Computed values

zinc-blende InP (F-43m), O on P's site next to interstitial H, charge +1, spin 1/2, about C3v symmetry, nucleus: P with 4 In at 2.54 to 2.56 Å, 3.98 Å from the atom with the most spin, mean of 3 alike by DD-PBE0 on HSE06 geometries (remark: this charge is never the stable one; the isotropic part lacks core polarization) => isotropic hfcc a(³¹P) 52.7 MHz, ³¹P anisotropic hyperfine coupling constant b (A∥ = a + 2b) 17.7 MHz
zinc-blende GaP (F-43m), Zn on Ga's site next to a vacancy of P, charge +1, spin 1/2, about C3v symmetry, nucleus: P with 4 Ga at 2.32 to 2.39 Å, 2.32 Å from the atom with the most spin, mean of 3 alike by HSE (remark: this charge is never the stable one; the isotropic part lacks core polarization) => isotropic hfcc a(³¹P) 9.02 MHz, ³¹P anisotropic hyperfine coupling constant b (A∥ = a + 2b) 7.46 MHz
β-Si3N4 (P63/m), Mg on Si's site next to P on Si's site, charge +1, spin 1, about C1 symmetry, nucleus: P with 4 N at 1.57 to 1.69 Å, part of the defect, 3.58 Å from the atom with the most spin by r2SCAN on HSE06 geometries (remark: the isotropic part lacks core polarization) => isotropic hfcc a(³¹P) -3.28 MHz, ³¹P anisotropic hyperfine coupling constant b (A∥ = a + 2b) 0.46 MHz
wurtzite gallium mononitride (P6_3mc), defect pair of an iron-for-gallium substitution and a phosphorus-for-nitrogen substitution, charge -1, spin 2, about Cs symmetry, nucleus: P with 3 Ga at 2.20 Å and 1 Fe at 2.25 Å, part of the defect, 2.25 Å from the atom with the most spin by DD-PBE0 on HSE06 geometries (remark: the isotropic part lacks core polarization) => isotropic hfcc a(³¹P) 59.6 MHz, ³¹P anisotropic hyperfine coupling constant b (A∥ = a + 2b) 4.51 MHz
ZrSiO4 (I41/amd), P on Si's site, charge 0, spin 1/2, about Cs symmetry, nucleus: P with 4 O at 1.52 to 1.55 Å, part of the defect, 3.69 Å from the atom with the most spin by r2SCAN on HSE06 geometries (remark: this charge is never the stable one; the isotropic part lacks core polarization) => isotropic hfcc a(³¹P) 7.50 MHz, ³¹P anisotropic hyperfine coupling constant b (A∥ = a + 2b) 4.43 MHz